* baddeleyite-type HfO₂, Pd incorporated on the Hf sublattice (PdHf): r2SCAN with HSE06 band edges (remark: a charge may not be stable; such peaks were too low in GaN) emission peak if radiative (electron capture at charge -1) 1.20 eV
* ZrHfO₄ (P1̄, No. 2), Cu interstitial (Cuᵢ), an ordered alloy: r2SCAN with HSE06 band edges (remark: a lower state may be missing; such peaks were too low in GaN) emission peak if radiative (electron capture at charge +2) 1.72 eV
* Al₇GaN₈ (Cm, No. 8), Zn interstitial (Znᵢ), an ordered alloy: r2SCAN with HSE06 band edges (remark: a lower state may be missing; such peaks were too low in GaN) emission peak if radiative (hole capture at charge 0) 2.61 eV
* alpha-Si3N4 (P31c), interstitial Pd: r2SCAN with HSE06 band edges (remark: a lower state may be missing; such peaks were too low in GaN) emission peak if radiative (electron capture at charge +1) 3.09 eV
* t-ZrO₂, Ni interstitial (Niᵢ): r2SCAN with HSE06 band edges (remark: a lower state may be missing; such peaks were too low in GaN) emission peak if radiative (hole capture at charge +1) 2.22 eV
* MgO (Fm-3m), N on O's site: r2SCAN with HSE06 band edges (remark: such peaks were too low in GaN; this method missed its lab check on levels) emission peak if radiative (electron capture at charge 0) 2.76 eV
* B-Ta2O5 (C2/c), Pb on Ta's site: r2SCAN with HSE06 band edges + a polaron self-interaction correction (remark: a charge may not be stable; such peaks were too low in GaN; this method missed its lab check on levels) emission peak if radiative (electron capture at charge 0) 2.52 eV
* rhombohedral MoS₂, Cu incorporated on the Mo sublattice (CuMo): r2SCAN+rVV10 with HSE06 band edges (remark: such peaks were too low in GaN; this method missed its lab check on levels) emission peak if radiative (electron capture at charge 0) 0.93 eV
* tetragonal TiBaO₃, Sn incorporated on the Ba sublattice (SnBa): r2SCAN with HSE06 band edges (remark: the perfect host is probably unstable at 0 K; a charge may not be stable; such peaks were too low in GaN) emission peak if radiative (hole capture at charge 0) 0.68 eV
* h-BN (P63/mmc), P on B's site: r2SCAN+rVV10 with HSE06 band edges (remark: such peaks were too low in GaN) emission peak if radiative (electron capture at charge +1) 2.79 eV
* cubic Y2O3 (Ia-3), Be on Y's site, on the 8a site with 6 O neighbours at a mean 2.28 Å: r2SCAN with HSE06 band edges + a polaron self-interaction correction (remark: such peaks were too low in GaN; this method missed its lab check on levels) emission peak if radiative (electron capture at charge 0) 3.03 eV
* alpha-Al₂O₃ (R3̄c, No. 167), C incorporated on the Al sublattice (CAl): r2SCAN with HSE06 band edges (remark: such peaks were too low in GaN; this method missed its lab check on levels) emission peak if radiative (hole capture at charge 0) 2.61 eV
* 4H-SiC, Na incorporated on the C sublattice (NaC), on the 2b site with 4 Si neighbours at a mean 1.88 Å: r2SCAN with HSE06 band edges (remark: a lower state may be missing; such peaks were too low in GaN) emission peak if radiative (hole capture at charge +1) 1.32 eV
* CuAu-I AlGaAs₂, Ag incorporated on the Ga sublattice (AgGa), an ordered alloy: r2SCAN with HSE06 band edges (remark: such peaks were too low in GaN) emission peak if radiative (electron capture at charge -1) 0.82 eV
* GaN, W incorporated on the Ga sublattice (WGa): r2SCAN with HSE06 band edges (remark: an unsure finite-size correction; such peaks were too low in GaN) emission peak if radiative (electron capture at charge +3) 1.20 eV
* B-Nb₂O₅, P incorporated on the Nb sublattice (PNb): r2SCAN with HSE06 band edges (remark: such peaks were too low in GaN) emission peak if radiative (hole capture at charge -2) 2.78 eV